We ran DFT (PBEsol) on the band of the O-H stretch of weakly hydrogen-bonded OH bonded to Si (mixed with the O-H stretch of hydrogen-bonded OH bonded to Hf; one mode per cell) at the reacting site after the step O-HfBr3* + H2O → O-HfBr2(OH)* + HBr (earlier: HfBr4 binds at O-H and loses Br as HBr) on α-cristobalite SiO2(101) with 4.9 single silanols per nm² (1.6 nm² cell) (remark: not checked against measurements; the product may have lower forms) and found that its infrared intensity (per cell, field normal to the surface) is 48 km/mol.